DFT results

Neutral interstitial gallium (Ga_i) in GaZn2AuSr (I4mm) (25-atom cell, from the pure elements) was studied in DFT (PBEsol), where its defect formation energy equals 1.3 eV.
A neutral Ca-on-Lu antisite in CaLu2O4 (Fd-3m) (28-atom cell, from the pure elements) was studied in r2SCAN+rVV10, where its defect formation energy equals 4.1 eV.
Within DFT (PBEsol), a neutral vacant germanium site (VGe) (next to 8 Ti and 2 W) in WTi4Ge3 (C2/c) (32-atom cell, from the pure elements) (remark: doubtful: it relaxed to a cell whose proportions differ from the given one's by over 8%) is found to have a defect formation energy of 3.9 eV.
A neutral vacant vanadium site (Va_V) in RuMoV2 (P4/mmm) (32-atom cell, from the pure elements) was studied in r2SCAN meta-GGA, where its defect formation energy equals 3.4 eV.
Within optB88-vdW, a neutral vacant silicon site (VSi) (next to 4 Sn) in Sn5Ge4Si3 (Pm) (24-atom cell, from the pure elements) (remark: doubtful) is found to have a defect formation energy of 0.5 eV.
A neutral boron interstitial (B_i) in ordered Ta0.5Nb0.5W2Mo (P-4m2) (32-atom cell, from the pure elements) was studied in r2SCAN+SOC (remark: doubtful: it includes the strain energy of another functional's geometry), where its defect formation energy equals 1.8 eV.
Within PET-MAD-S 1.6 (machine-learned potential), neutral interstitial tellurium (Te_i) in ordered CdS0.5Te0.5 (P3m1) (36-atom cell, from the pure elements) is found to have a defect formation energy of 1.5 eV.
Within r2SCAN+SOC, a neutral Cd vacancy in LaPdCd (P31m) (27-atom cell, from the pure elements) (remark: doubtful: it includes the strain energy of another functional's geometry) is found to have a defect formation energy of 1.5 eV.
Within DFT-LDA, a neutral vacant phosphorus site (VP) (next to 1 Al and 3 Ga) in ordered Ga2.5Al0.5N2P (P3) (36-atom cell, from the pure elements) (remark: doubtful: it includes the strain energy of another functional's geometry) is found to have a defect formation energy of 2.7 eV.
A neutral vacant niobium site (VNb) (next to 4 Nb and 4 W) in WNb5 (Cmmm) (24-atom cell, W-rich) was studied in PET-OMat-S (machine-learned potential), where its defect formation energy equals 3.6 eV.
A neutral Ni-on-Ti antisite (15-fold site) in Ti10NiSnSb4 (C2) (32-atom cell, from the pure elements) was studied in r2SCAN meta-GGA, where its defect formation energy equals 1.2 eV.
Within SevenNet-0 (machine-learned potential), a neutral vacant tin site (VSn) (site 3 of 6) in Sn6Cu3Au2Co (P3m1) (36-atom cell, from the pure elements) is found to have a defect formation energy of 0.9 eV.
Neutral antisite silicon on the aluminum sublattice (SiAl) in Al3MnSc3Si2 (P31m) (27-atom cell, from the pure elements) was studied in GAM (remark: not the ground state; doubtful: it includes the strain energy of another functional's geometry), where its defect formation energy equals -0.2 eV.
Within TM, a neutral vacant aluminum site (VAl) (next to 6 Al, 4 Pt and 4 Ru) in Al4Pt2RhRu (P4mm) (32-atom cell, from the pure elements) (remark: doubtful: it includes the strain energy of another functional's geometry) is found to have a defect formation energy of 3.4 eV.
Within optB88-vdW, a neutral Re antisite on the Se site (site 2 of 4) in Nb2MoReSe8 (niobium molybdenum rhenium selenide) (Pmm2) (24-atom supercell, referenced to the pure elements) (remark: doubtful: it includes the strain energy of another functional's geometry) is found to have a defect formation energy of 4.1 eV.
Within PET-OMat-S (machine-learned potential), a neutral vacant magnesium site (VMg) in In8NiMg2 (P4/mmm) (33-atom cell, from the pure elements) is found to have a defect formation energy of 0.2 eV.